Crystal	Case	Functional	Remark	Favoured charge state with the Fermi energy at the 4H-SiC VBM [e]	q at EF = E_CBM (4H-SiC) [e]
a C dangling bond (backed by three C, a C on a Si site of the top layer) with added SH near the interface of SiO2 on the polar faces of 4H-SiC (model 4)	1.1 Å into the 4H-SiC from interface 1, the Si face, (0001), of 4H-SiC against SiO2	HISS	one site in one model; shallow levels aren't counted; a lower structure may be missing; the passivant also bonds to other atoms; its rebonding leaves an atom further out short of a bond; its depth differs with its charge	2	0.00